Mn4Cu3AgO12 (Im-3) by r2SCAN+U -> volume 9.4 Å³ per atom
In6IrCa (P4/mmm) by r²SCAN -> nearest neighbours (Ir–In) 2.75 Å, nearest neighbours (In–In) 2.76 Å, nearest neighbours (Ca–In) 3.50 Å
Fe2YGdO6 (Pmc21) by r2SCAN+U -> largest spin moment within a sphere 6.85 μB, mean spin splitting in the top 1 eV of filled states 0.019 eV, mean spin splitting in the bottom 1 eV of empty states 0.007 eV, best other order less best altermagnet 0.3 meV per magnetic atom
Cl3AsF6 (P21/c) by r2SCAN+rVV10 -> electrons per atom (filled shells, F 2p) 5.5, band centre from the valence band top (filled shells, F 2p) -2.98 eV
Mg5InAl2 (I4/mcm) by r²SCAN -> theoretical band gap 0.00 eV
SrCu3As2 (C2/m) by r²SCAN -> plasma frequency 3.16 eV, rms Fermi velocity 4.99 ×10⁵ m/s, resistivity times mean free path 26.0 ×10⁻¹⁶ Ω m², lowest plasma frequency 2.00 eV, highest plasma frequency 3.95 eV, resistivity times mean free path along best axis 17.4 ×10⁻¹⁶ Ω m²
MgRb2P2Se6 (P21/c) by r2SCAN+rVV10 -> field gradient Vzz (Rb) -2.29 ×10²¹ V/m², field gradient's asymmetry (Rb) 0.92, quadrupole coupling size (Rb) 7.39 MHz, highest NQR line (Rb) 4.18 MHz, field gradient Vzz (Mg) 0.60 ×10²¹ V/m², field gradient's asymmetry (Mg) 0.17
Ag8Pd4Ca (I4/mmm) by r²SCAN -> formation energy -0.17 eV per atom
Li2PHSe4 (Pmn21) by r²SCAN -> electron mass (along c) 0.54 m_e, electron mass (along a) 0.71 m_e, electron mass (along b) 1.3 m_e
ScBaSb (P4/nmm) by r2SCAN+rVV10 -> field gradient Vzz (Ba) 1.08 ×10²¹ V/m², field gradient's asymmetry (Ba) 0.00, quadrupole coupling size (Ba) 6.19 MHz, highest NQR line (Ba) 3.09 MHz, field gradient Vzz (Sc) 1.10 ×10²¹ V/m², field gradient's asymmetry (Sc) 0.00
AgPbBrCl2 (P21/m) by r2SCAN+rVV10 -> hole mass (along b) 2.0 m_e, hole mass (normal to the bc plane) 3.0 m_e, hole mass (along c) 7.1 m_e
IrCa2B10 (Pbam) by r²SCAN -> volume 10.5 Å³ per atom
Zn3Pt2 (Fdd2) by r²SCAN -> states at the Fermi level 0.28 per eV per atom
AlTi2N MAX phase by r²SCAN -> mean Bader basin volume (Ti) 10.1 Å³, mean Bader basin volume (Al) 20.8 Å³, mean Bader basin volume (N) 11.2 Å³
InAg (P-6m2) by r²SCAN -> reflectance (450 nm) 82 %, reflectance (550 nm) 79 %, reflectance (633 nm) 79 %, reflectance (650 nm) 79 %
Ge2ON2 (Cmc21) by HSE -> theoretical least direct gap 4.12 eV, theoretical band gap with spin-orbit coupling 4.12 eV